OH-terminated monoclinic HfO₂(-111) (2.3 terminal and 2.3 bridging OH nm⁻²), inhibitor layer of aniline (bound by aniline + OH* → C6H6N* + H2O), 1.31 nm² supercell by rev-vdW-DF2//r2SCAN+rVV10 (remark: r2SCAN+rVV10 missed its lab check on layers' densities and losses) → ΔE per molecule added, θ = 0 → 0.8 nm⁻² 0.24 eV
TiN(111) capped by 1 ML O in the next-layer N positions, with one in three O bearing H, reaction O-H* + Ru(cymene)(chd) → O-Ru(chd)(cymene·H)* (Ru(cymene)(chd) = (1,3-cyclohexadiene)(p-cymene)ruthenium), 0.93 nm² supercell by rev-vdW-DF2//r2SCAN+rVV10 (remark: r2SCAN+rVV10 missed its lab check on barriers; crowded by its periodic images; from a constrained structure, not a true saddle) → barrier height measured from the adsorbed state 1.40 eV
amorphous SiO2 with 4.1 OH per nm², reaction Ru(tmm)(CO)3 → Ru(tmm)(CO)2* + CO (Ru(tmm)(CO)3 = tricarbonyl(trimethylenemethane)ruthenium) at a full inhibitor layer of (dimethylamino)dimethyl(octyl)silane (bound by SiMe2(nOct)(NMe2) + H* → SiC10H23* + C2H7N; 2.8 per nm²), less one molecule per cell,, 1.45 nm² cell by r2SCAN+rVV10 (remark: an unconfirmed saddle; one patch of a glass that a learned potential made; the reference layer relaxed to a lower form; the slab has a lower form) → Bader atomic charge of the O atom taking part in the reaction, at the transition state -1.49 e, Bader atomic charge of the Ru atom taking part in the reaction, at the transition state 0.89 e, Bader atomic charge of the C atom taking part in the reaction, at the transition state 1.16 e
bare Ru(0001), reaction Ru(tmm)(CO)3 → Ru(tmm)(CO)2* + CO* (Ru(tmm)(CO)3 = tricarbonyl(trimethylenemethane)ruthenium) at a full inhibitor layer of FC6H4NH2 (bound by FC6H4NH2 → C6H5NF* + ½ H2; 2.5 per nm²), less one molecule per cell,, 1.57 nm² cell, gas at 10 Pa by transition-state theory on optB88-vdW//r2SCAN+rVV10 (remark: not checked against measurements; from a constrained structure, not a true saddle; the top may be a constrained point on the way into the layer; with estimated vibrations) → Ea(from adsorbed state, 250 °C) in the Arrhenius rate law 0.11 eV, base-10 logarithm of the unimolecular rate constant from the adsorbed state in s⁻¹ at 250 °C 12.4, log10(k_rev/s⁻¹) at 250 °C -11.5, log10 of the fraction of impinging molecules that react at 250 °C -3.1